WMgO4 (C2/c) by r2SCAN meta-GGA (remark: has imaginary modes) => softest phonon mode frequency (negative if unstable) -141 cm-1, ω_max 938 cm-1, frequency of the uppermost LO branch as q → 0 938 cm-1
CaAgAsO4 (I-4) by r2SCAN meta-GGA (remark: has imaginary modes) => softest phonon mode frequency (negative if unstable) -20 cm-1, ω_max 854 cm-1, frequency of the uppermost LO branch as q → 0 854 cm-1
antiperovskite Mg3AsN by r2SCAN meta-GGA (remark: has imaginary modes) => softest phonon mode frequency (negative if unstable) -49 cm-1, ω_max 630 cm-1, frequency of the uppermost LO branch as q → 0 629 cm-1
Be3Mg2K2F12 (P213) by r2SCAN meta-GGA (remark: has imaginary modes) => softest phonon mode frequency (negative if unstable) -22 cm-1, ω_max 940 cm-1, frequency of the uppermost LO branch as q → 0 938 cm-1